Computed values

* amorphous Ga-Zn-O with Ga:Zn = 1:1, O atom (bonded to 1 Ga and 2 Zn at 1.81 to 1.95 Å), quenched structure 3, no defects: HSE06 on r2SCAN geometries (remark: such values missed their lab check; a learned potential made the glass) quadrupole coupling C_Q of ¹⁷O 4.99 MHz
* amorphous phase of In-Ga-Zn-O with 1:4:1 cation stoichiometry, O atom (bonded to 1 In, 1 Ga and 1 Zn at 1.86 to 2.20 Å), quenched structure 3, no defects: r2SCAN meta-GGA (remark: such values missed their lab check; a learned potential made the glass; the sign means little, as η is near 1) quadrupole coupling C_Q of ¹⁷O 5.06 MHz, field-gradient asymmetry η 0.96
* In2O3 in the amorphous state, O atom (bonded to 3 In; 3.12 Å from the defect) at interstitial H (charge +1; as a hydroxyl; nearest metals In at 2.5 Å, In at 2.6 Å, In at 2.6 Å, In at 3.0 Å and In at 3.4 Å): LAK on r2SCAN geometries (remark: such values missed their lab check; a learned potential made the glass) quadrupole coupling C_Q of ¹⁷O -4.84 MHz
* amorphous In-Ga-O with In:Ga = 1:1, O atom (bonded to 1 In and 2 Ga; 3.31 Å from the defect) at an O vacancy (charge +2; the missing O was bonded to 2 In and 1 Ga; nearest metals In at 2.3 Å, In at 2.4 Å, Ga at 3.3 Å, In at 3.4 Å and In at 3.6 Å): LAK on r2SCAN geometries (remark: such values missed their lab check; a learned potential made the glass) quadrupole coupling C_Q of ¹⁷O 5.86 MHz